Relaxed structures from a DFT study of the reaction TiCl4 → TiCl3* + Cl* (dissociative adsorption) on bare Nb(110)

They can include metastable forms and reference structures, such as a clean host or a free molecule. Learned potentials proposed many of the starting structures, and made any amorphous part.

A slab (Cl4Nb64Ti), relaxed in r2SCAN+rVV10 with the first 32 atoms held:
69
Lattice="11.4108 0 0 -3.8036 10.7582 0 0 0 27.5" pbc="T T F"
Nb 0.951 1.345 6
Nb 3.804 1.345 6
Nb 6.656 1.345 6
Nb 9.509 1.345 6
Nb 0 4.034 6
Nb 2.853 4.034 6
Nb 5.705 4.034 6
Nb 8.558 4.034 6
Nb -0.951 6.724 6
Nb 1.902 6.724 6
Nb 4.755 6.724 6
Nb 7.607 6.724 6
Nb -1.902 9.413 6
Nb 0.951 9.413 6
Nb 3.804 9.413 6
Nb 6.656 9.413 6
Nb 0 0 8.329
Nb 2.853 0 8.329
Nb 5.705 0 8.329
Nb 8.558 0 8.329
Nb -0.951 2.69 8.329
Nb 1.902 2.69 8.329
Nb 4.755 2.69 8.329
Nb 7.607 2.69 8.329
Nb -1.902 5.379 8.329
Nb 0.951 5.379 8.329
Nb 3.804 5.379 8.329
Nb 6.656 5.379 8.329
Nb -2.853 8.069 8.329
Nb 0 8.069 8.329
Nb 2.853 8.069 8.329
Nb 5.705 8.069 8.329
Nb 0.953 1.322 10.637
Nb 3.784 1.336 10.636
Nb 6.689 1.316 10.647
Nb 5.725 4.076 10.603
Nb -1.914 9.413 10.619
Nb 6.667 9.413 10.629
Nb 9.53 1.334 10.659
Nb -0.009 4.036 10.675
Nb 2.814 4.038 10.668
Nb 8.583 4.013 10.705
Nb -0.962 6.731 10.655
Nb 1.879 6.735 10.703
Nb 7.596 6.721 10.7
Nb 4.746 6.755 10.656
Nb 0.947 9.421 10.674
Nb 3.807 9.4 10.657
Nb 4.722 2.63 12.718
Nb -0.88 2.625 12.887
Nb -1.878 5.386 12.904
Nb -2.867 8.118 12.902
Nb -0.077 8.111 12.888
Nb 5.724 8.066 12.939
Nb 2.765 8.162 12.917
Nb -3.75 10.708 12.908
Nb 4.807 10.705 12.897
Nb 2.807 0.023 13
Nb 7.654 2.594 12.974
Nb 1.815 2.664 12.997
Nb 6.612 5.32 12.969
Nb 0.851 5.422 12.96
Nb 3.723 5.425 12.965
Nb 1.985 10.71 12.96
Cl 4.312 1.215 14.902
Ti 5.053 3.836 14.861
Cl 5.145 6.375 14.939
Cl 2.436 4.281 14.985
Cl 7.474 3.956 15.162

A slab (Cl4Nb64Ti, net moment 0.9 μB), relaxed in r2SCAN+rVV10 with the first 32 atoms held:
69
Lattice="11.4108 0 0 -3.8036 10.7582 0 0 0 27.5" pbc="T T F"
Nb 0.951 1.345 6
Nb 3.804 1.345 6
Nb 6.656 1.345 6
Nb 9.509 1.345 6
Nb 0 4.034 6
Nb 2.853 4.034 6
Nb 5.705 4.034 6
Nb 8.558 4.034 6
Nb -0.951 6.724 6
Nb 1.902 6.724 6
Nb 4.755 6.724 6
Nb 7.607 6.724 6
Nb -1.902 9.413 6
Nb 0.951 9.413 6
Nb 3.804 9.413 6
Nb 6.656 9.413 6
Nb 0 0 8.329
Nb 2.853 0 8.329
Nb 5.705 0 8.329
Nb 8.558 0 8.329
Nb -0.951 2.69 8.329
Nb 1.902 2.69 8.329
Nb 4.755 2.69 8.329
Nb 7.607 2.69 8.329
Nb -1.902 5.379 8.329
Nb 0.951 5.379 8.329
Nb 3.804 5.379 8.329
Nb 6.656 5.379 8.329
Nb -2.853 8.069 8.329
Nb 0 8.069 8.329
Nb 2.853 8.069 8.329
Nb 5.705 8.069 8.329
Nb 6.679 1.303 10.641
Nb 5.723 4.057 10.608
Nb -0.967 6.743 10.626
Nb -1.914 9.405 10.6
Nb 6.67 9.412 10.631
Nb 0.965 1.339 10.653
Nb 3.795 1.342 10.652
Nb 9.538 1.329 10.664
Nb -0.016 4.039 10.684
Nb 2.823 4.039 10.699
Nb 8.584 4.014 10.684
Nb 1.881 6.741 10.686
Nb 4.734 6.733 10.683
Nb 7.596 6.717 10.689
Nb 0.939 9.426 10.661
Nb 3.812 9.397 10.653
Nb 4.795 2.628 12.795
Nb -0.867 2.637 12.894
Nb 7.667 2.57 12.939
Nb 6.652 5.349 12.931
Nb -1.9 5.421 12.938
Nb 0.808 5.472 12.941
Nb -2.862 8.106 12.889
Nb -0.095 8.108 12.905
Nb 5.692 8.072 12.949
Nb 2.754 8.162 12.885
Nb -3.747 10.734 12.881
Nb 1.983 10.682 12.941
Nb 4.818 10.685 12.908
Nb 1.851 2.679 13.049
Nb 3.783 5.352 13.023
Nb -0.996 10.708 12.965
Cl 3.71 1.551 14.853
Ti 5.635 3.767 14.902
Cl 8.12 4.24 14.901
Cl 2.12 4.509 14.888
Cl 5.251 6.298 14.976

A slab (Cl4Nb64Ti), relaxed in r2SCAN+rVV10 with the first 32 atoms held:
69
Lattice="11.4108 0 0 -3.8036 10.7582 0 0 0 27.5" pbc="T T F"
Nb 0.951 1.345 6
Nb 3.804 1.345 6
Nb 6.656 1.345 6
Nb 9.509 1.345 6
Nb 0 4.034 6
Nb 2.853 4.034 6
Nb 5.705 4.034 6
Nb 8.558 4.034 6
Nb -0.951 6.724 6
Nb 1.902 6.724 6
Nb 4.755 6.724 6
Nb 7.607 6.724 6
Nb -1.902 9.413 6
Nb 0.951 9.413 6
Nb 3.804 9.413 6
Nb 6.656 9.413 6
Nb 0 0 8.329
Nb 2.853 0 8.329
Nb 5.705 0 8.329
Nb 8.558 0 8.329
Nb -0.951 2.69 8.329
Nb 1.902 2.69 8.329
Nb 4.755 2.69 8.329
Nb 7.607 2.69 8.329
Nb -1.902 5.379 8.329
Nb 0.951 5.379 8.329
Nb 3.804 5.379 8.329
Nb 6.656 5.379 8.329
Nb -2.853 8.069 8.329
Nb 0 8.069 8.329
Nb 2.853 8.069 8.329
Nb 5.705 8.069 8.329
Nb 0.95 1.356 10.641
Nb 6.661 1.374 10.638
Nb -0.007 4.046 10.626
Nb -0.937 6.717 10.628
Nb 3.775 1.368 10.685
Nb 9.506 1.357 10.652
Nb 2.861 4.038 10.663
Nb 5.7 4.043 10.673
Nb 8.543 4.033 10.671
Nb 1.927 6.725 10.667
Nb 4.75 6.7 10.663
Nb 7.594 6.722 10.666
Nb -1.91 9.399 10.662
Nb 0.961 9.386 10.655
Nb 3.825 9.389 10.651
Nb 6.669 9.394 10.688
Nb 10.411 2.723 12.844
Nb 1.902 10.751 12.788
Nb 2.744 0.008 12.943
Nb 1.821 2.743 12.875
Nb 6.645 5.347 12.897
Nb -1.894 5.36 12.859
Nb 0.957 5.42 12.871
Nb 3.813 5.385 12.924
Nb -2.785 8.018 12.885
Nb 0.065 8.004 12.864
Nb 4.743 10.753 12.867
Nb 0.089 0.018 12.951
Nb 4.681 2.752 12.964
Nb 5.729 7.972 12.95
Nb 7.623 2.604 13.133
Nb 2.874 8.121 13.172
Cl 6.271 9.698 14.785
Cl 4.335 0.895 14.891
Ti 6.765 0.132 15.044
Cl 7.413 2.324 15.673
Cl 2.965 8.622 15.708

A slab (Cl4Nb64Ti, net moment 0.7 μB), relaxed in r2SCAN+rVV10 with the first 32 atoms held:
69
Lattice="11.4108 0 0 -3.8036 10.7582 0 0 0 27.5" pbc="T T F"
Nb 0.951 1.345 6
Nb 3.804 1.345 6
Nb 6.656 1.345 6
Nb 9.509 1.345 6
Nb 0 4.034 6
Nb 2.853 4.034 6
Nb 5.705 4.034 6
Nb 8.558 4.034 6
Nb -0.951 6.724 6
Nb 1.902 6.724 6
Nb 4.755 6.724 6
Nb 7.607 6.724 6
Nb -1.902 9.413 6
Nb 0.951 9.413 6
Nb 3.804 9.413 6
Nb 6.656 9.413 6
Nb 0 0 8.329
Nb 2.853 0 8.329
Nb 5.705 0 8.329
Nb 8.558 0 8.329
Nb -0.951 2.69 8.329
Nb 1.902 2.69 8.329
Nb 4.755 2.69 8.329
Nb 7.607 2.69 8.329
Nb -1.902 5.379 8.329
Nb 0.951 5.379 8.329
Nb 3.804 5.379 8.329
Nb 6.656 5.379 8.329
Nb -2.853 8.069 8.329
Nb 0 8.069 8.329
Nb 2.853 8.069 8.329
Nb 5.705 8.069 8.329
Nb 0.949 1.358 10.641
Nb 6.659 1.373 10.644
Nb -0.006 4.045 10.626
Nb -0.939 6.716 10.629
Nb 0.959 9.386 10.649
Nb 3.778 1.368 10.685
Nb 9.503 1.357 10.657
Nb 2.861 4.04 10.662
Nb 5.703 4.047 10.669
Nb 8.544 4.034 10.671
Nb 1.926 6.724 10.668
Nb 4.751 6.703 10.662
Nb 7.596 6.723 10.666
Nb -1.908 9.4 10.66
Nb 3.823 9.391 10.655
Nb 6.67 9.397 10.69
Nb 5.718 0.006 12.789
Nb 10.409 2.726 12.845
Nb 0.092 0.019 12.949
Nb 2.756 0.011 12.944
Nb 1.823 2.743 12.873
Nb 6.649 5.348 12.898
Nb -1.895 5.359 12.862
Nb 0.955 5.418 12.87
Nb 3.814 5.387 12.924
Nb -2.783 8.023 12.883
Nb 0.064 8.012 12.856
Nb 4.741 10.75 12.877
Nb 4.688 2.766 12.964
Nb 5.731 7.972 12.952
Nb 7.618 2.619 13.141
Nb 2.877 8.117 13.16
Cl 6.282 9.697 14.789
Cl 4.334 0.926 14.876
Ti 6.793 0.084 15.087
Cl 7.441 2.296 15.683
Cl 2.971 8.563 15.712

A slab (Cl4Nb64Ti), relaxed in r2SCAN+rVV10 with the first 32 atoms held:
69
Lattice="11.4108 0 0 -3.8036 10.7582 0 0 0 27.5" pbc="T T F"
Nb 0.951 1.345 6
Nb 3.804 1.345 6
Nb 6.656 1.345 6
Nb 9.509 1.345 6
Nb 0 4.034 6
Nb 2.853 4.034 6
Nb 5.705 4.034 6
Nb 8.558 4.034 6
Nb -0.951 6.724 6
Nb 1.902 6.724 6
Nb 4.755 6.724 6
Nb 7.607 6.724 6
Nb -1.902 9.413 6
Nb 0.951 9.413 6
Nb 3.804 9.413 6
Nb 6.656 9.413 6
Nb 0 0 8.329
Nb 2.853 0 8.329
Nb 5.705 0 8.329
Nb 8.558 0 8.329
Nb -0.951 2.69 8.329
Nb 1.902 2.69 8.329
Nb 4.755 2.69 8.329
Nb 7.607 2.69 8.329
Nb -1.902 5.379 8.329
Nb 0.951 5.379 8.329
Nb 3.804 5.379 8.329
Nb 6.656 5.379 8.329
Nb -2.853 8.069 8.329
Nb 0 8.069 8.329
Nb 2.853 8.069 8.329
Nb 5.705 8.069 8.329
Nb 0.956 1.325 10.625
Nb -0.956 6.749 10.615
Nb 4.735 6.754 10.641
Nb -1.901 9.411 10.606
Nb 0.949 9.413 10.635
Nb 6.663 9.405 10.646
Nb 6.686 1.315 10.68
Nb 9.531 1.332 10.68
Nb 3.815 1.36 10.691
Nb -0.005 4.04 10.674
Nb 5.707 4.031 10.682
Nb 8.582 4.015 10.691
Nb 2.827 4.054 10.687
Nb 1.881 6.735 10.658
Nb 7.591 6.716 10.674
Nb 3.804 9.414 10.652
Nb -0.844 2.627 12.913
Nb 1.856 2.659 12.93
Nb 4.724 2.674 12.916
Nb -1.852 5.418 12.91
Nb 0.825 5.463 12.909
Nb 3.777 5.467 12.935
Nb 6.631 5.453 12.913
Nb -2.854 8.104 12.888
Nb -0.037 8.099 12.894
Nb 2.788 8.117 12.905
Nb 5.674 8.079 12.924
Nb -3.733 10.724 12.902
Nb -0.964 10.728 12.882
Nb 1.925 10.723 12.94
Nb 4.849 10.664 12.908
Nb 7.701 2.602 12.997
Cl 3.225 3.787 14.844
Cl 6.128 1.71 14.945
Cl 8.186 4.392 14.858
Ti 5.703 4.174 15.054
Cl 5.512 5.354 16.957

A slab (Cl4Nb64Ti, net moment 0.9 μB), relaxed in r2SCAN+rVV10 with the first 32 atoms held:
69
Lattice="11.4108 0 0 -3.8036 10.7582 0 0 0 27.5" pbc="T T F"
Nb 0.951 1.345 6
Nb 3.804 1.345 6
Nb 6.656 1.345 6
Nb 9.509 1.345 6
Nb 0 4.034 6
Nb 2.853 4.034 6
Nb 5.705 4.034 6
Nb 8.558 4.034 6
Nb -0.951 6.724 6
Nb 1.902 6.724 6
Nb 4.755 6.724 6
Nb 7.607 6.724 6
Nb -1.902 9.413 6
Nb 0.951 9.413 6
Nb 3.804 9.413 6
Nb 6.656 9.413 6
Nb 0 0 8.329
Nb 2.853 0 8.329
Nb 5.705 0 8.329
Nb 8.558 0 8.329
Nb -0.951 2.69 8.329
Nb 1.902 2.69 8.329
Nb 4.755 2.69 8.329
Nb 7.607 2.69 8.329
Nb -1.902 5.379 8.329
Nb 0.951 5.379 8.329
Nb 3.804 5.379 8.329
Nb 6.656 5.379 8.329
Nb -2.853 8.069 8.329
Nb 0 8.069 8.329
Nb 2.853 8.069 8.329
Nb 5.705 8.069 8.329
Nb 0.952 1.324 10.619
Nb -0.953 6.747 10.618
Nb 4.739 6.753 10.638
Nb -1.9 9.412 10.607
Nb 0.951 9.409 10.64
Nb 6.661 9.406 10.645
Nb 6.682 1.315 10.684
Nb 9.525 1.334 10.678
Nb 3.814 1.359 10.687
Nb -0.005 4.039 10.678
Nb 5.706 4.03 10.69
Nb 8.581 4.018 10.689
Nb 2.829 4.052 10.688
Nb 1.884 6.73 10.662
Nb 7.594 6.722 10.658
Nb 3.803 9.412 10.655
Nb -0.853 2.628 12.911
Nb 1.849 2.645 12.927
Nb 4.723 2.677 12.927
Nb -1.852 5.42 12.916
Nb 6.627 5.448 12.894
Nb 0.828 5.457 12.916
Nb 3.799 5.455 12.95
Nb -2.858 8.098 12.876
Nb -0.035 8.092 12.894
Nb 2.795 8.11 12.903
Nb 5.682 8.069 12.921
Nb -3.738 10.725 12.898
Nb -0.965 10.729 12.872
Nb 1.921 10.722 12.945
Nb 4.845 10.667 12.905
Nb 7.687 2.607 13.001
Cl 3.164 3.791 14.841
Cl 8.186 4.381 14.865
Cl 6.129 1.71 14.954
Ti 5.666 4.213 15.12
Cl 5.459 5.351 17.044

A slab (Cl4Nb64Ti), relaxed in r2SCAN+rVV10 with the first 32 atoms held:
69
Lattice="11.4108 0 0 -3.8036 10.7582 0 0 0 27.5" pbc="T T F"
Nb 0.951 1.345 6
Nb 3.804 1.345 6
Nb 6.656 1.345 6
Nb 9.509 1.345 6
Nb 0 4.034 6
Nb 2.853 4.034 6
Nb 5.705 4.034 6
Nb 8.558 4.034 6
Nb -0.951 6.724 6
Nb 1.902 6.724 6
Nb 4.754 6.724 6
Nb 7.607 6.724 6
Nb -1.902 9.413 6
Nb 0.951 9.413 6
Nb 3.804 9.413 6
Nb 6.656 9.413 6
Nb 0 0 8.329
Nb 2.853 0 8.329
Nb 5.705 0 8.329
Nb 8.558 0 8.329
Nb -0.951 2.69 8.329
Nb 1.902 2.69 8.329
Nb 4.754 2.69 8.329
Nb 7.607 2.69 8.329
Nb -1.902 5.379 8.329
Nb 0.951 5.379 8.329
Nb 3.804 5.379 8.329
Nb 6.656 5.379 8.329
Nb -2.853 8.069 8.329
Nb 0 8.069 8.329
Nb 2.853 8.069 8.329
Nb 5.705 8.069 8.329
Nb 6.67 1.385 10.597
Nb -0.958 6.723 10.614
Nb 7.62 6.723 10.628
Nb -1.895 9.392 10.633
Nb 0.936 9.409 10.642
Nb 3.834 9.383 10.642
Nb 0.942 1.348 10.679
Nb 9.535 1.324 10.706
Nb 3.763 1.352 10.673
Nb -0.011 4.041 10.658
Nb 2.829 4.044 10.701
Nb 8.548 4.032 10.702
Nb 5.689 4.07 10.654
Nb 1.896 6.732 10.673
Nb 4.755 6.712 10.655
Nb 6.682 9.4 10.658
Nb 1.88 10.707 12.73
Nb 7.557 2.648 12.949
Nb -0.933 2.699 12.926
Nb -1.906 5.431 12.901
Nb 0.876 5.415 12.889
Nb 6.664 5.391 12.94
Nb 3.714 5.472 12.914
Nb -2.793 8.019 12.907
Nb 5.76 8.011 12.898
Nb -3.716 10.689 12.889
Nb 4.799 10.652 12.949
Nb 1.803 2.729 12.969
Nb 4.675 2.747 12.968
Nb 2.934 8.027 12.965
Nb -0.042 8.086 13
Nb -1.043 10.732 13
Ti 6.134 1.161 14.85
Cl 6.124 3.681 14.94
Cl 1.454 9.29 14.895
Cl 3.419 1.578 14.976
Cl 8.583 1.359 15.075

A slab (Cl4Nb64Ti, net moment 0.9 μB), relaxed in r2SCAN+rVV10 with the first 32 atoms held:
69
Lattice="11.4108 0 0 -3.8036 10.7582 0 0 0 27.5" pbc="T T F"
Nb 0.951 1.345 6
Nb 3.804 1.345 6
Nb 6.656 1.345 6
Nb 9.509 1.345 6
Nb 0 4.034 6
Nb 2.853 4.034 6
Nb 5.705 4.034 6
Nb 8.558 4.034 6
Nb -0.951 6.724 6
Nb 1.902 6.724 6
Nb 4.754 6.724 6
Nb 7.607 6.724 6
Nb -1.902 9.413 6
Nb 0.951 9.413 6
Nb 3.804 9.413 6
Nb 6.656 9.413 6
Nb 0 0 8.329
Nb 2.853 0 8.329
Nb 5.705 0 8.329
Nb 8.558 0 8.329
Nb -0.951 2.69 8.329
Nb 1.902 2.69 8.329
Nb 4.754 2.69 8.329
Nb 7.607 2.69 8.329
Nb -1.902 5.379 8.329
Nb 0.951 5.379 8.329
Nb 3.804 5.379 8.329
Nb 6.656 5.379 8.329
Nb -2.853 8.069 8.329
Nb 0 8.069 8.329
Nb 2.853 8.069 8.329
Nb 5.705 8.069 8.329
Nb 6.673 1.368 10.609
Nb -0.016 4.053 10.625
Nb -0.963 6.718 10.6
Nb 7.62 6.723 10.63
Nb 3.826 9.372 10.641
Nb 0.935 1.349 10.683
Nb 9.535 1.325 10.683
Nb 3.774 1.351 10.699
Nb 5.685 4.045 10.683
Nb 8.547 4.028 10.688
Nb 2.832 4.051 10.685
Nb 1.892 6.735 10.66
Nb 4.763 6.708 10.652
Nb -1.887 9.407 10.655
Nb 0.943 9.413 10.655
Nb 6.685 9.399 10.664
Nb 1.941 10.698 12.798
Nb -0.95 2.732 12.935
Nb 7.602 2.661 12.931
Nb 1.762 2.781 12.94
Nb -1.912 5.421 12.888
Nb 0.857 5.42 12.901
Nb 6.645 5.385 12.949
Nb 3.707 5.473 12.886
Nb -2.797 8.043 12.883
Nb 2.936 7.994 12.94
Nb 5.769 7.996 12.909
Nb 4.812 10.638 12.939
Nb -3.72 10.704 12.894
Nb 4.733 2.666 13.023
Nb -0.044 8.022 12.965
Nb -1.002 10.748 13.051
Ti 6.588 1.085 14.903
Cl 9.073 1.552 14.899
Cl 3.071 1.824 14.891
Cl 0.846 9.622 14.852
Cl 6.204 3.614 14.975

A slab (Cl4Nb64Ti), relaxed in r2SCAN+rVV10 with the first 32 atoms held:
69
Lattice="11.4108 0 0 -3.8036 10.7582 0 0 0 27.5" pbc="T T F"
Nb 0.951 1.345 6
Nb 3.804 1.345 6
Nb 6.656 1.345 6
Nb 9.509 1.345 6
Nb 0 4.034 6
Nb 2.853 4.034 6
Nb 5.705 4.034 6
Nb 8.558 4.034 6
Nb -0.951 6.724 6
Nb 1.902 6.724 6
Nb 4.755 6.724 6
Nb 7.607 6.724 6
Nb -1.902 9.413 6
Nb 0.951 9.413 6
Nb 3.804 9.413 6
Nb 6.656 9.413 6
Nb 0 0 8.329
Nb 2.853 0 8.329
Nb 5.705 0 8.329
Nb 8.558 0 8.329
Nb -0.951 2.69 8.329
Nb 1.902 2.69 8.329
Nb 4.755 2.69 8.329
Nb 7.607 2.69 8.329
Nb -1.902 5.379 8.329
Nb 0.951 5.379 8.329
Nb 3.804 5.379 8.329
Nb 6.656 5.379 8.329
Nb -2.853 8.069 8.329
Nb 0 8.069 8.329
Nb 2.853 8.069 8.329
Nb 5.705 8.069 8.329
Nb 3.771 1.364 10.607
Nb -0.024 4.03 10.644
Nb 8.546 4.027 10.647
Nb 7.63 6.737 10.607
Nb 0.934 9.403 10.592
Nb 3.841 9.404 10.645
Nb 9.504 1.338 10.671
Nb 0.927 1.356 10.659
Nb 6.658 1.355 10.677
Nb 2.851 4.049 10.672
Nb 5.716 4.025 10.697
Nb -0.947 6.736 10.689
Nb 1.926 6.697 10.682
Nb 4.781 6.695 10.677
Nb -1.932 9.436 10.685
Nb 6.666 9.415 10.658
Nb 5.716 0.071 12.796
Nb 11.329 0.042 12.921
Nb 2.829 0.114 12.942
Nb 1.825 2.736 12.901
Nb 10.42 2.688 12.897
Nb 9.482 5.344 12.875
Nb 0.944 5.362 12.943
Nb 6.76 5.433 12.944
Nb 2.954 8.02 12.874
Nb 5.775 8.04 12.887
Nb 0.03 8.102 12.906
Nb 4.604 2.695 12.956
Nb 3.856 5.308 12.954
Nb 8.549 8.062 12.963
Nb 4.829 10.701 12.988
Nb 7.619 2.683 13.063
Cl 5.844 3.945 14.791
Ti 1.221 9.662 14.832
Cl 1.527 7.184 14.904
Cl -1.275 9.218 14.929
Cl 6.996 0.628 15.009

A slab (Cl4Nb64Ti), relaxed in r2SCAN+rVV10 with the first 32 atoms held:
69
Lattice="11.4108 0 0 -3.8036 10.7582 0 0 0 27.5" pbc="T T F"
Nb 0.951 1.345 6
Nb 3.804 1.345 6
Nb 6.656 1.345 6
Nb 9.509 1.345 6
Nb 0 4.034 6
Nb 2.853 4.034 6
Nb 5.705 4.034 6
Nb 8.558 4.034 6
Nb -0.951 6.724 6
Nb 1.902 6.724 6
Nb 4.755 6.724 6
Nb 7.607 6.724 6
Nb -1.902 9.413 6
Nb 0.951 9.413 6
Nb 3.804 9.413 6
Nb 6.656 9.413 6
Nb 0 0 8.329
Nb 2.853 0 8.329
Nb 5.705 0 8.329
Nb 8.558 0 8.329
Nb -0.951 2.69 8.329
Nb 1.902 2.69 8.329
Nb 4.755 2.69 8.329
Nb 7.607 2.69 8.329
Nb -1.902 5.379 8.329
Nb 0.951 5.379 8.329
Nb 3.804 5.379 8.329
Nb 6.656 5.379 8.329
Nb -2.853 8.069 8.329
Nb 0 8.069 8.329
Nb 2.853 8.069 8.329
Nb 5.705 8.069 8.329
Nb 3.766 1.357 10.633
Nb 6.687 1.405 10.617
Nb 7.621 6.737 10.617
Nb -1.921 9.4 10.638
Nb 0.914 9.371 10.594
Nb 3.875 9.366 10.643
Nb 9.518 1.331 10.698
Nb 0.942 1.352 10.682
Nb -0.007 4.039 10.651
Nb 2.845 4.05 10.712
Nb 5.71 4.046 10.693
Nb 8.541 4.029 10.677
Nb -0.955 6.736 10.657
Nb 1.915 6.729 10.71
Nb 4.766 6.699 10.691
Nb 6.676 9.412 10.661
Nb 1.979 10.717 12.553
Nb 1.836 2.744 12.94
Nb 10.451 2.69 12.855
Nb 0.923 5.402 12.859
Nb 6.757 5.396 12.936
Nb 9.47 5.396 12.877
Nb -2.801 8.054 12.895
Nb 5.747 8.056 12.883
Nb -0.982 10.737 12.942
Nb -3.798 10.753 12.924
Nb 4.7 2.654 12.989
Nb 3.797 5.39 12.99
Nb 2.935 8.033 13.025
Nb 0.001 8.178 13.035
Nb 4.834 10.709 13.039
Nb 7.57 2.626 13.095
Cl 5.558 4.217 14.816
Ti 1.86 10.714 14.793
Cl 3.577 1.351 15.035
Cl 7.724 1.155 15.305
Cl 1.433 8.369 15.254

A slab (Cl4Nb64Ti), relaxed in r2SCAN+rVV10 with the first 32 atoms held:
69
Lattice="11.4108 0 0 -3.8036 10.7582 0 0 0 27.5" pbc="T T F"
Nb 0.951 1.345 6
Nb 3.804 1.345 6
Nb 6.656 1.345 6
Nb 9.509 1.345 6
Nb 0 4.034 6
Nb 2.853 4.034 6
Nb 5.705 4.034 6
Nb 8.558 4.034 6
Nb -0.951 6.724 6
Nb 1.902 6.724 6
Nb 4.755 6.724 6
Nb 7.607 6.724 6
Nb -1.902 9.413 6
Nb 0.951 9.413 6
Nb 3.804 9.413 6
Nb 6.656 9.413 6
Nb 0 0 8.329
Nb 2.853 0 8.329
Nb 5.705 0 8.329
Nb 8.558 0 8.329
Nb -0.951 2.69 8.329
Nb 1.902 2.69 8.329
Nb 4.755 2.69 8.329
Nb 7.607 2.69 8.329
Nb -1.902 5.379 8.329
Nb 0.951 5.379 8.329
Nb 3.804 5.379 8.329
Nb 6.656 5.379 8.329
Nb -2.853 8.069 8.329
Nb 0 8.069 8.329
Nb 2.853 8.069 8.329
Nb 5.705 8.069 8.329
Nb 3.765 1.338 10.629
Nb -0.017 4.025 10.645
Nb 7.636 6.743 10.613
Nb 0.926 9.408 10.607
Nb 6.667 9.415 10.637
Nb 9.53 1.33 10.677
Nb 0.946 1.351 10.678
Nb 6.669 1.353 10.679
Nb 2.834 4.05 10.665
Nb 5.708 4.019 10.699
Nb 8.553 4.022 10.66
Nb -0.962 6.737 10.666
Nb 1.91 6.72 10.697
Nb 4.772 6.697 10.683
Nb -1.924 9.443 10.662
Nb 3.838 9.396 10.654
Nb 5.767 0.048 12.792
Nb 11.39 0.006 12.926
Nb 4.613 2.677 12.885
Nb 10.428 2.688 12.907
Nb 1.803 2.766 12.914
Nb 3.832 5.323 12.948
Nb 0.927 5.37 12.93
Nb 6.762 5.418 12.932
Nb 9.461 5.367 12.881
Nb 2.95 8.003 12.9
Nb 5.772 8.04 12.876
Nb -2.839 8.096 12.863
Nb -0.028 8.157 12.888
Nb 4.883 10.693 12.976
Nb 2.85 0.058 13.137
Nb 7.634 2.669 13.073
Cl 5.74 3.976 14.755
Ti 1.197 9.756 14.924
Cl 7.06 0.726 14.952
Cl 1.434 7.349 14.958
Cl 3.15 0.212 15.703

A slab (Cl4Nb64Ti), relaxed in r2SCAN+rVV10 with the first 32 atoms held:
69
Lattice="11.4108 0 0 -3.8036 10.7582 0 0 0 27.5" pbc="T T F"
Nb 0.951 1.345 6
Nb 3.804 1.345 6
Nb 6.656 1.345 6
Nb 9.509 1.345 6
Nb 0 4.034 6
Nb 2.853 4.034 6
Nb 5.705 4.034 6
Nb 8.558 4.034 6
Nb -0.951 6.724 6
Nb 1.902 6.724 6
Nb 4.754 6.724 6
Nb 7.607 6.724 6
Nb -1.902 9.413 6
Nb 0.951 9.413 6
Nb 3.804 9.413 6
Nb 6.656 9.413 6
Nb 0 0 8.329
Nb 2.853 0 8.329
Nb 5.705 0 8.329
Nb 8.558 0 8.329
Nb -0.951 2.69 8.329
Nb 1.902 2.69 8.329
Nb 4.754 2.69 8.329
Nb 7.607 2.69 8.329
Nb -1.902 5.379 8.329
Nb 0.951 5.379 8.329
Nb 3.804 5.379 8.329
Nb 6.656 5.379 8.329
Nb -2.853 8.069 8.329
Nb 0 8.069 8.329
Nb 2.853 8.069 8.329
Nb 5.705 8.069 8.329
Nb 6.653 1.339 10.638
Nb 5.711 4.027 10.614
Nb -0.97 6.726 10.616
Nb 4.754 6.725 10.637
Nb 7.56 6.719 10.596
Nb 3.829 9.427 10.625
Nb 0.945 1.346 10.704
Nb 3.808 1.333 10.697
Nb 9.517 1.363 10.669
Nb 0.021 4.024 10.71
Nb 2.861 4.014 10.694
Nb 8.547 4.057 10.657
Nb 1.945 6.69 10.692
Nb -1.928 9.433 10.651
Nb 0.965 9.426 10.658
Nb 6.641 9.433 10.662
Nb 0.037 8.131 12.768
Nb 8.554 0.018 12.892
Nb 1.917 2.661 12.907
Nb 7.558 2.711 12.856
Nb 3.919 5.306 12.905
Nb 6.635 5.396 12.895
Nb 9.405 5.479 12.88
Nb 2.987 8.058 12.922
Nb 5.627 8.107 12.904
Nb 8.474 8.068 12.899
Nb 5.771 0.005 12.953
Nb 11.321 0.075 12.978
Nb -0.939 2.728 12.952
Nb 4.835 2.693 12.98
Nb 1.018 5.317 13.053
Nb -0.969 10.664 13.091
Ti -1.122 7.355 14.826
Cl 4.265 1.052 14.866
Cl 1.454 7.256 14.88
Cl -0.716 4.848 15.049
Cl -2.464 9.514 15.044
